First-principles data

crystal & space group & case & functional & remark & result \\
\hline
wurtzite BeO & P63mc & interstitial As, in the lowest form on its migration path & HSE06 & a rival form or path lies close; not checked against measurements & relaxation volume (charge -1, Fermi level at the valence band top) 28.2 Å³; relaxation volume (charge -1, Fermi level at the conduction band bottom) 20.2 Å³ \\
clean GaN(11-20) & - & reaction Si (adatom) + Ga (top layer) → Si (top layer) + Ga (adatom) (incorporation of an adatom), 1.14 nm² cell & rev-vdW-DF2//r2SCAN+rVV10 & not checked against measurements & incorporation energy (negative if favourable) -2.10 eV \\
isolated slab of 4 cation layers cleaved from bulk rutile TiO$_{2}$ (P42/mnm) along the (110) plane & - & 2 adsorbed HF per face in a 2×1 cell (38 Å²) & one-shot HSE06 on r2SCAN+rVV10 orbitals and geometries & this method missed its lab check; sensitive to the arrangement of H; the k-mesh can miss a band edge & ionisation energy (from the bulk band edge, mean of both faces) 7.87 eV \\
InGaZnO$_{4}$ in a low-density amorphous state at 4.75 g/cm³ & - & O atom (neighbours Zn at 2.01 Å (which has 3 O), Ga at 2.03 Å (3 O), In at 2.16 Å (5 O), In at 2.40 Å (6 O); 2.63 Å from the defect) at an O vacancy holding one H (charge -1; as H on metal; the missing O was bonded to 2 Ga and 1 Zn; nearest metals Zn at 1.7 Å, Ga at 1.7 Å, Ga at 2.9 Å, Ga at 3.5 Å and In at 3.8 Å) & r2SCAN ΔSCF & not checked against measurements; a learned potential made the glass; metals trap two of the electrons, and in HSE06 such forms are almost never as stable as charge +1; without the cell's charged background, about 0.2 eV higher per unit of positive charge & core-level O 1s binding-energy shift (relative to its element's mean in the defect-free film) -0.35 eV \\
reaction 2 Ni(tmeda)Cl2(g) + 8 SiHCl3(g) → Ni2Si(s) + 2 tmeda(g) + 7 SiCl4(g) + 4 H2(g) & - & tmeda: tetramethylethylenediamine & r2SCAN+rVV10//rev-vdW-DF2 & this method missed its lab check, putting depositions too far uphill & electronic reaction energy -1.93 eV; reaction free energy with each gas at 1 bar (200 °C) -3.71 eV; reaction free energy with each gas at 1 bar (300 °C) -4.01 eV; reaction free energy with each gas at 1 bar (400 °C) -4.31 eV \\
gas-phase dissociation GeMe2I → GeMe2 + I & - & - & B2GP-PLYP-D3(BJ)//ωB97X-D3(BJ) & not checked against measurements; a structure keeps a stray imaginary mode & bond dissociation energy at 0 K 1.98 eV \\
amorphous LaAlO3 & - & reaction La-O + HF → La-F + H-O of one molecule with one La-O bond, at one 2.5 Å bond picked as typical, with the attacked La bonded to 8 O, and the leaving O to 1 Al and 3 La at angles of 92°, 98° and 104° to the bond, before the molecule comes & r2SCAN+rVV10 & a learned potential made the glass & Bader charge of the attacked La 2.16 e; Bader charge of the leaving O -1.51 e \\
clean ruthenium (0001) surface & - & reaction MoCl5 → MoCl5* (between the inhibitors) at a full inhibitor layer of butanethiol (bound by BuSH → C4H9S* + ½ H2; 5.7 per nm²), less one molecule per cell,, cell footprint 1.57 nm², gas pressure set to 10 Pa & transition-state theory on rev-vdW-DF2//r2SCAN+rVV10 & not checked against measurements; from a constrained structure, not a true saddle; the inhibitors move aside, over an unknown barrier; the top may be a constrained point on the way into the layer; with estimated vibrations & log10 of the reverse rate constant in s⁻¹ (400 °C) 0.2; log10 of the reaction probability per collision (400 °C) 0.0 \\